Calculated properties

MS-PBEl gives the point defect Sc_Ca in cubic antiperovskite Ca₃GeO (1 in 24) (remark: doubtful) a total spin moment ms of the cell of 0.251 Bohr magnetons and a largest local magnetic moment (spin contribution) of 0.109 Bohr magnetons. GGA-PBEsol gives the point defect Li_Mg (site 3 of 3) in monoclinic ordered Mg₀.₇₅Zn₀.₂₅O (C2/m, No. 12) (1 in 12) a total spin moment ms of the cell of 0.904 Bohr magnetons and a largest local magnetic moment (spin contribution) of 0.150 Bohr magnetons. r²SCAN+rVV10 gives the neutral point defect Hᵢ in trigonal LaPbSbO₆ (P312, No. 149) (27-atom cell) a total spin moment ms of the cell of 1 Bohr magnetons and a largest local magnetic moment (spin contribution) of 0.196 Bohr magnetons. optPBE-vdW predicts that Sb substituting for Rh in Ca3CoRhO6 (R-3c) (1 in 4) has a total spin moment ms of the cell of 14 Bohr magnetons and a largest local magnetic moment (spin contribution) of 2.642 Bohr magnetons. WC predicts that the neutral point defect V_Cl in a sheet of Cu₂MoCl₆ (36-atom cell) has a total spin moment ms of the cell of 9 Bohr magnetons and a largest local magnetic moment (spin contribution) of 2.002 Bohr magnetons. PBEsol+U predicts that the point defect N_O in cubic Ba₂UNiO₆ (Fm3̄m, No. 225) (1 in 18) has a total spin moment ms of the cell of 5.004 Bohr magnetons and a largest local magnetic moment (spin contribution) of 1.425 Bohr magnetons. r2SCAN meta-GGA predicts that Rh substituting for Ni in ilmenite NiTiO3 (R-3) (1 in 8) (remark: not the ground state; doubtful) has a total spin moment ms of the cell of 13 Bohr magnetons. GGA-PBEsol predicts that the point defect S_Si (site 2 of 2) in orthorhombic FeSi₂ (1 in 16) (remark: doubtful: the moment doesn't fit the electron count, so bands are partly filled on this k-mesh) has a total spin moment ms of the cell of 1.409 Bohr magnetons and a largest local magnetic moment (spin contribution) of 0.358 Bohr magnetons. TASK gives the point defect Re_Nb in monoclinic wolframite ScNbO₄ (25% Re) a total spin moment ms of the cell of 1.999 Bohr magnetons and a largest local magnetic moment (spin contribution) of 1.761 Bohr magnetons. r²SCAN+rVV10 predicts that the point defect Zr_Ni in wolframite-type NiMoO₄ (1 in 4) (remark: not the ground state) has a total spin moment ms of the cell of 4 Bohr magnetons and a largest local magnetic moment (spin contribution) of 1.586 Bohr magnetons. r²SCAN+D3(BJ) predicts that the point defect Rh_Nb in triclinic Cu₃Nb₂O₈ (P1̄, No. 2) (1 in 4) (remark: not the ground state; doubtful) has a total spin moment ms of the cell of 4 Bohr magnetons and a largest local magnetic moment (spin contribution) of 0.660 Bohr magnetons. GGA-PBEsol predicts that the neutral point defect Ir_Al in tetragonal Ti₂Fe₂IrRhAl₂ (P4̄m2, No. 115) (32-atom cell) (remark: doubtful) has a total spin moment ms of the cell of 2 Bohr magnetons. r²SCAN+rVV10 gives Sb substituting for Se (next to 1 Li and 3 Zn) in LiTlZnSe2 (P3m1) (1 in 12) (remark: doubtful: the moment doesn't fit the electron count, so bands are partly filled on this k-mesh) a total spin moment ms of the cell of 0.562 Bohr magnetons and a largest local magnetic moment (spin contribution) of 0.118 Bohr magnetons. WC predicts that a neutral In vacancy (site 2 of 2) in In2GaAl3Sb6 (P3m1) (36-atom cell) (remark: doubtful: the moment doesn't fit the electron count, so bands are partly filled on this k-mesh) has a total spin moment ms of the cell of 0.610 Bohr magnetons and a largest local magnetic moment (spin contribution) of 0.194 Bohr magnetons. BEEF-vdW gives the point defect Zr_Y (6-fold site) in orthorhombic Y₃RuO₇ (C222₁, No. 20) (1 in 12) (remark: not the ground state; doubtful: the moment doesn't fit the electron count, so bands are partly filled on this k-mesh) a total spin moment ms of the cell of 9.358 Bohr magnetons and a largest local magnetic moment (spin contribution) of 1.882 Bohr magnetons. r²SCAN+rVV10 gives the neutral point defect V_Bi in a sheet of NiBi₂F₈ (33-atom cell) a total spin moment ms of the cell of 7 Bohr magnetons and a largest local magnetic moment (spin contribution) of 1.943 Bohr magnetons. TASK gives a neutral Ba vacancy (11-fold site) in Ba2SiS4 (P21/m) (28-atom cell) a total spin moment ms of the cell of 2 Bohr magnetons and a largest local magnetic moment (spin contribution) of 0.218 Bohr magnetons. MS0 gives the neutral point defect Y_In (site 2 of 2) in rhombohedral CsYIn₂Cl₆ (R3, No. 146) (30-atom cell) a total spin moment ms of the cell of 2 Bohr magnetons and a largest local magnetic moment (spin contribution) of 0.620 Bohr magnetons. r2SCAN meta-GGA predicts that the point defect Nb_V in monoclinic CaVO₂ (C2/m, No. 12) (1 in 8) (remark: doubtful) has a total spin moment ms of the cell of 0.000 Bohr magnetons. GGA-PBEsol gives the neutral point defect V_Sc in trigonal Ba₃Sc₂WO₉ (P3̄m1, No. 164) (30-atom cell) a total spin moment ms of the cell of 2.988 Bohr magnetons and a largest local magnetic moment (spin contribution) of 0.647 Bohr magnetons. SCAN+rVV10 gives the point defect Be_Ni in CdI2-type NiO₂ (1 in 9) a total spin moment ms of the cell of 2 Bohr magnetons and a largest local magnetic moment (spin contribution) of 0.293 Bohr magnetons. GGA-PBEsol predicts that Ti-site vanadium (site 3 of 3) in monoclinic Ti₃SiO₈ (Pm, No. 6) (1 in 6) has a total spin moment ms of the cell of 1 Bohr magnetons and a largest local magnetic moment (spin contribution) of 0.698 Bohr magnetons. GGA-PBEsol gives the point defect Y_Ca in sodalite-type Ca₄Al₆O₁₃ (1 in 8) (remark: doubtful) a total spin moment ms of the cell of 0.407 Bohr magnetons and a largest local magnetic moment (spin contribution) of 0.004 Bohr magnetons. TM predicts that the neutral point defect V_W (site 1 of 3) in hexagonal ordered WSe₁.₅Te₀.₅ (P6̄m2, No. 187) (36-atom cell) (remark: doubtful: the moment doesn't fit the electron count, so bands are partly filled on this k-mesh) has a total spin moment ms of the cell of 0.692 Bohr magnetons and a largest local magnetic moment (spin contribution) of 0.057 Bohr magnetons. rMS-RPBEl gives Pt substituting for Fe in FeIr7 (I4/mmm) (1 in 4) (remark: doubtful) a total spin moment ms of the cell of 4.054 Bohr magnetons. r2SCAN meta-GGA gives the point defect Cl_O (site 3 of 5) in orthorhombic Pb₂ScTaO₆ (Pmm2, No. 25) (8.33% Cl) (remark: doubtful) a total spin moment ms of the cell of 0.000 Bohr magnetons and a largest local magnetic moment (spin contribution) of 0.000 Bohr magnetons. r²SCAN+rVV10 predicts that the neutral point defect Liᵢ in trigonal CsGeO₆I (P312, No. 149) (27-atom cell) has a total spin moment ms of the cell of 1 Bohr magnetons and a largest local magnetic moment (spin contribution) of 0.138 Bohr magnetons. r2SCAN meta-GGA predicts that the point defect B_C (site 1 of 3) in hexagonal Ag₂CO₃ (P6̄, No. 174) (1 in 6) (remark: doubtful: the moment doesn't fit the electron count, so bands are partly filled on this k-mesh) has a total spin moment ms of the cell of 0.778 Bohr magnetons and a largest local magnetic moment (spin contribution) of 0.056 Bohr magnetons. OFR2 gives the point defect Rh_Sn in cubic BaSnO₃ (Pm3̄m, No. 221) (1 in 8) a total spin moment ms of the cell of 1 Bohr magnetons and a largest local magnetic moment (spin contribution) of 0.560 Bohr magnetons. optB86b-vdW predicts that a neutral Al vacancy (site 4 of 7) in Al7P4As3 (Cm) (42-atom cell) (remark: doubtful: the moment doesn't fit the electron count, so bands are partly filled on this k-mesh) has a total spin moment ms of the cell of 2.708 Bohr magnetons and a largest local magnetic moment (spin contribution) of 0.250 Bohr magnetons. GGA-PBEsol gives the neutral point defect V_Y in monoclinic YScInN₃ (P2/m, No. 10) (24-atom cell) (remark: doubtful: the cell isn't fully relaxed) a total spin moment ms of the cell of 0.133 Bohr magnetons and a largest local magnetic moment (spin contribution) of 0.073 Bohr magnetons. PBEsol+D3(BJ) gives a neutral Zn vacancy (site 2 of 7) in MgZn7S7Se (P3m1) (48-atom cell) (remark: doubtful: the moment doesn't fit the electron count, so bands are partly filled on this k-mesh) a total spin moment ms of the cell of 0.701 Bohr magnetons and a largest local magnetic moment (spin contribution) of 0.157 Bohr magnetons.